r2SCAN+rVV10 run on a-Si3N4 surface model with 4.3 NH2 sites and 4.3 NH sites per nm², etch step (*N)SiF3 + HF(g) + NH3(g) → *NH + NH3(g) + SiF4(g) (HF breaking the last Si-N back bond, with NH3 as the proton's relay; once the site has reacted with 2 HF; the site also has a dative bond to *NH2), scission of the 1.73 Å bond at five-coordinate Si, initially bound to F (1.61, 1.61, 1.63 Å) and N (1.73, 2.15 Å), 1.16 nm² cell (remark: one patch of a glass that a learned potential made; one site of one small amorphous model; the surface is metastable, as it has a lower form) finished: vibrational zero-point correction to ΔE‡ with respect to the pre-reaction adsorption complex = 0.02 eV, ZPE correction to the transition-state energy relative to the separated reactants = 0.18 eV, ZPE correction to the coadsorption energy of both molecules before reaction = 0.16 eV
HSE06-D3(BJ)//r2SCAN+rVV10 run on amorphous HfO2 surface bearing 6.7 OH groups per nm², reaction HfCl4 → HfCl3* + Cl* at a full inhibitor layer of aniline (bound by aniline + OH* → C6H6N* + H2O; 4.2 per nm²), lateral cell area: 1.19 nm² (remark: not checked against measurements; an unconfirmed saddle; one patch of a glass that a learned potential made; other bonds change too) finished: apparent activation energy relative to the separated reactants = 1.15 eV, Ea from the adsorbed state = 1.83 eV, ΔETS = ETS(with inhibitor) − ETS(without inhibitor), best site on each surface = 3.52 eV
LAK on r2SCAN geometries run on amorphous oxide with a metal composition of In:Ga:Zn = 2:1:1, O atom (bonded to 2 In and 1 Zn; 3.54 Å from the defect) at interstitial H (charge +1; as a hydroxyl; nearest metals Ga at 2.5 Å, Zn at 2.6 Å, In at 2.7 Å, Zn at 2.8 Å and In at 3.0 Å) (remark: such values missed their lab check; a learned potential made the glass; includes a lasting rearrangement of the glass) finished: oxygen-17 quadrupolar coupling C_Q = 2.96 MHz
r²SCAN run on 2H-aluminium nitride, B_Al-Be_Al complex, charge -1, C1 symmetry, local vibrational mode: the only one, in a phonon gap finished: fractional contribution of the defect's boron atom to the kinetic energy of the mode = 0.12, squared amplitude of the normalised mass-weighted eigenvector on one N atom at a distance of 1.70 Å from the defect B = 0.10, squared amplitude of the normalised mass-weighted eigenvector on one N atom at a distance of 1.62 Å from the defect B = 0.07, fractional contribution of the defect's beryllium atom to the kinetic energy of the mode = 0.06, squared amplitude of the normalised mass-weighted eigenvector on one N atom at a distance of 1.67 Å from the defect B = 0.05, squared amplitude of the normalised mass-weighted eigenvector on one N atom at a distance of 1.87 Å from the defect Be = 0.02
ωB97M-V//ωB97X-D3(BJ) run on gas-phase dissociative electron attachment e⁻ + MeCN → CH2CN⁻ + H, parent molecule: acetonitrile (remark: not checked against measurements) finished: thermochemical threshold at 0 K = 2.52 eV
GGA-PBEsol run on Ca-doped monoclinic HfO2 (P21/c) with Ca on 3.12% of cation sites and charge-compensating vacancies on 1.56% of O sites, εxx = εyy = +2% referred to the polar phase's (001) plane, this phase's own lowest-energy orientation, one SQS realization, Hf31CaO63 (remark: not checked against measurements) finished: mean static relative permittivity at constant strain = 18.0, out-of-plane static dielectric constant at constant strain, long and twofold axes lying in the film plane = 20.3, direction-averaged optical permittivity = 4.87, lowest principal static dielectric constant at constant strain = 15.2, intermediate principal component of the static permittivity tensor (clamped) = 18.3, maximum principal value of the clamped static dielectric tensor (constant strain) = 20.4
rev-vdW-DF2 run on sulfur substituting for a single silicon atom 0.6 Å beneath the nickel-terminated (100) surface of delta-Ni2Si, lattice constants ordered b < a < c, sulfur displaced from the site upon relaxation finished: signed vertical distance of S above the clean slab's top atoms = 0.30 Å, S offset from the lattice site = 0.91 Å, S–Ni NN distance = 2.17 Å, QTAIM charge of S = -0.56 e, largest atomic displacement in the host lattice = 0.27 Å
transition-state theory on r2SCAN+rVV10 run on Ru (0001), bare, reaction [C3H8N]* + HfCp(NMe2)3 → NMe2* + [C3H8N]Hf(C5H5)(NMe2)2* (HfCp(NMe2)3 = (cyclopentadienyl)tris(dimethylamido)hafnium) at a full inhibitor layer of trimethylamine (bound by NMe3 → C3H8N* + ½ H2; 3.2 per nm²), surface cell area 1.57 nm², p = 10 Pa (remark: not checked against measurements; an unconfirmed saddle; with estimated vibrations) finished: log10 of the attempt frequency for reaction from the adsorbed state in s⁻¹ at 250 °C = 8.4, lg(k/s⁻¹) for the reaction starting from the adsorbed state, 250 °C = -13.6
r2SCAN with HSE06 band edges run on bixbyite yttrium(III) oxide, As_O defect (remark: an unsure finite-size correction; the host's gap may be too narrow; this method missed its lab check) finished: ε(+5/+3) − Ev = 1.82 eV, Ec − ε(+5/+3) = 3.83 eV, ε(+3/+1) − Ev = 2.02 eV, Ec − ε(+3/+1) = 3.63 eV
ωB97M-V//ωB97X-D3(BJ) run on gas-phase dissociation In(NMe3)⁻ → In⁻ + NMe3 (remark: not checked against measurements; an atom's spin-orbit lowering may be too small; more diffuse functions might bind the anion more; the ion is at best metastable; a dipole-bound anion wouldn't show in this basis) finished: ΔE of dissociation at 0 K = 0.08 eV
optB88-vdW//rev-vdW-DF2 run on Rh(EtCp)(CO)2 adsorbed on Rh(111) (remark: the same calculation in rev-vdW-DF2 missed its lab check) finished: energy of adsorption (negative = exothermic) = -3.41 eV, formation energy relative to Rh(s), CH4(g), H2O(g) and H2(g) = 7.63 eV
scalar-relativistic r2SCAN run on neutral H atom interacting with a neutral Mn atom in vacuum, lowest-energy electronic solution found finished: highest occupied molecular orbital energy at a separation of 0.6 Å = -4.77 eV, highest occupied molecular orbital energy at a separation of 0.7 Å = -4.68 eV, highest occupied molecular orbital energy at a separation of 0.8 Å = -4.55 eV, highest occupied molecular orbital energy at a separation of 0.9 Å = -4.41 eV, highest occupied molecular orbital energy at a separation of 1 Å = -4.29 eV, highest occupied molecular orbital energy at a separation of 1.1 Å = -4.19 eV